DFT results

According to HSEsol, InPd2Sr (space group No. 194) (uniaxial strain ε = -0.5% along [11-20]) has an atomic volume of 23.0 Å³ per atom.
At the PBEsol level, Li3Y2ScS3Te3 (space group P31m) shows a computed electronic band gap of 1.34 eV.
At the PBEsol level, ScTiCo4 (space group F-43m) (remark: without LO-TO splitting) shows a highest phonon wavenumber at q = 0 (without LO–TO splitting) of 362 cm^-1.
According to PBEsol, Ge2Ir (space group No. 58) has a bulk modulus B of 154 GPa.
According to PBEsol, C4NbSi2Ta (space group No. 156) has an elastic constant C44 of 43.19 GPa, a Poisson's ratio from the Hill-averaged bulk and shear moduli of 0.329, a polycrystalline P-wave velocity of 7.021 km s⁻¹, an isotropic aggregate VS of 3.545 km s⁻¹ and a Debye temperature ΘD from the average sound velocity of 514.7 K.
According to HSE06, Cd5PbS6 (space group No. 146) has a computed electronic band gap of 1.81 eV.
At the TM level, Hg3S2Te (space group No. 5) shows a computed electronic band gap of 1.39 eV.
According to PET-OMat-S (machine-learned potential), InNbNi2 (space group No. 225) has a polycrystalline P-wave velocity of 5.059 km s⁻¹, an isotropic aggregate VS of 2.303 km s⁻¹ and a Debye temperature ΘD from the average sound velocity of 314.6 K.